First-principles data

formula	symmetry	system	method	remark	result
NbS	P-6m2	-	v2-sregTM	-	density of states within about 0.4 eV of the Fermi level 0.622 states/eV per atom
Rh3Co3Ru2	P2/m, #10	-	PBEsol	-	density of states within about 0.4 eV of the Fermi level 1.424 states/eV per atom; spin polarisation near the Fermi level -0.49 %; largest spin moment on one atom 1.013 μB; energy of mixing from Rh3Co5 and Rh3Ru5 in the P2/m structure 49.10 meV/atom
V2GaC	P63/mmc	-	PBEsol	-	density of states within about 0.4 eV of the Fermi level 0.561 states/eV per atom
Ni2AuIn2	P3m1	neutral Ni vacancy (next to 4 Au, 4 In and 3 Ni), 30-atom cell	v2-sregTM	-	density of states within about 0.4 eV of the Fermi level 0.577 states/eV per atom
Rh2Al5	P63/mmc, #194	substitutional Ga impurity at the Al site (Ga_Al) (next to 6 Al and 6 Rh), substitution level 1/20	PBEsol	-	density of states within about 0.4 eV of the Fermi level 0.179 states/eV per atom
D022 NbAl3	I4/mmm	In substituting for Al (site 2 of 2), 6.67% In	HSE06	-	density of states within about 0.4 eV of the Fermi level 0.134 states/eV per atom
ordered Hf1.5Zr0.5Rh	P4mm, #99	substitutional Ta impurity at the Hf site (Ta_Hf) (next to 5 Hf, 4 Rh and 4 Zr), substitution level 1/12	LDA	-	density of states within about 0.4 eV of the Fermi level 0.760 states/eV per atom
SrAu3Sn3	Pmmn, #59	neutral vacancy on the Au sublattice (V_Au) (7-fold site), 28 atoms/cell	PBEsol	-	density of states within about 0.4 eV of the Fermi level 0.352 states/eV per atom
PtIn5	Fmmm, #69	-	HISS	-	density of states within about 0.4 eV of the Fermi level 0.178 states/eV per atom
4H hexagonal Ag	-	substitutional W impurity (W_Ag) (site 1 of 2), substitution level 1/36	PBEsol	doubtful	density of states within about 0.4 eV of the Fermi level 0.347 states/eV per atom
Ca2IrPt3Al4	P-4m2, #115	neutral vacancy on the Al sublattice (V_Al) (site 1 of 3), 30 atoms/cell	PBEsol	-	density of states within about 0.4 eV of the Fermi level 0.387 states/eV per atom
TiPdTe4	P-3m1, #164	substitutional Zr impurity at the Ti site (Zr_Ti), substitution level 1/4	HSE06	-	density of states within about 0.4 eV of the Fermi level 0.380 states/eV per atom
PdNi2Si2	P4/mbm, #127	neutral Pd antisite on the Ni site (Pd_Ni), 30 atoms/cell	PBEsol	-	density of states within about 0.4 eV of the Fermi level 0.177 states/eV per atom
ordered Sn0.125Ge0.75Si0.125	R3, #146	neutral Ge antisite on the Sn site (Ge_Sn), 32 atoms/cell	MS-B86bl	-	density of states within about 0.4 eV of the Fermi level 0.149 states/eV per atom
CaYPd6	P-6m2, #187	neutral Ca antisite on the Pd site (Ca_Pd) (site 2 of 2), 24 atoms/cell	r²SCAN	-	density of states within about 0.4 eV of the Fermi level 0.326 states/eV per atom
ordered Hf0.75Ti0.25Se1.5Te0.5	P2/m, #10	neutral vacancy on the Te sublattice (V_Te), 24 atoms/cell	r2SCAN+D3(BJ)	-	density of states within about 0.4 eV of the Fermi level 0.357 states/eV per atom
OsAlO4	P21/c, #14	-	SCAN+rVV10	-	density of states within about 0.4 eV of the Fermi level 0.233 states/eV per atom; spin polarisation near the Fermi level -25.62 %; largest spin moment on one atom 0.729 μB
C38-type MnAlGe	-	substitutional In impurity at the Ge site (In_Ge), substitution level 1/8	PBEsol	-	density of states within about 0.4 eV of the Fermi level 0.502 states/eV per atom; spin polarisation near the Fermi level -29.59 %; net spin moment of the cell 14.87 μB; largest spin moment on one atom 1.935 μB
MoMnGaC	P63mc, #186	-	PBEsol	-	density of states within about 0.4 eV of the Fermi level 0.527 states/eV per atom; spin polarisation near the Fermi level -27.25 %; largest spin moment on one atom 1.723 μB
Fe3Co4Pt	I4/mmm	-	LDA	-	density of states within about 0.4 eV of the Fermi level 0.970 states/eV per atom; spin polarisation near the Fermi level -53.48 %; largest spin moment on one atom 2.796 μB
V2Cu5Ni	P-4m2	-	TM	-	density of states within about 0.4 eV of the Fermi level 0.770 states/eV per atom
CsCl-type YAl	-	substitutional Ta impurity at the Y site (Ta_Y), substitution level 1/16	MS0	-	density of states within about 0.4 eV of the Fermi level 0.495 states/eV per atom
La2AlSi	Pmc21	neutral Al vacancy, 32-atom cell	PBEsol	-	density of states within about 0.4 eV of the Fermi level 0.960 states/eV per atom
RbO8	P4/mmm, #123	neutral vacancy on the Rb sublattice (V_Rb), 36 atoms/cell	LDA	-	density of states within about 0.4 eV of the Fermi level 0.367 states/eV per atom